Computed values

We ran PW91 on a slab cut parallel to the (110) plane of Ni1 Ru1 (~9 Å slab cut parallel to {100} of the cubic parent structure, with Al occupying the outermost Ru sites) and found that its WF is 4.19 eV.
We ran GGA-PBEsol on a slab cut parallel to the (100) plane of Pt1 Ti1 (approx. thickness 9 Å, Pd instead of the outermost Pt) and found that its WF is 4.37 eV.
When a nanosheet of S4 Ta1 W1 (space group #8) (thickness 1 layer) is calculated with r2SCAN+D3(BJ)-ATM, the WF is 5.98 eV.
We ran GGA-PBEsol on the (110) rock-salt scandium monophosphide surface (film thickness 9.3 Å) and found that its WF is 4.34 eV.
When a slab cut parallel to the (010) plane of Ge1 Si1 W1 (approximately 8 Å in thickness, {001}-oriented in the parent tetragonal frame, tantalum in place of the outermost germanium) is calculated with GGA-PBEsol, the WF is 3.60 eV.
When the (110) B2 CoFe surface (film thickness 6.0 Å) is calculated with GGA-PBE, the WF is 4.85 eV.
We ran GGA-PBE on the (001) Co3 Fe2 surface (space group #139) (film thickness 14.2 Å) and found that its WF is 4.10 eV.
Measurements on V (bcc, Im-3m) find a work function of 4.09 eV (thermionic emission). We ran GGA-PBE on the (110) body-centered cubic vanadium metal surface (film thickness 6.3 Å) and found that its WF is 4.83 eV.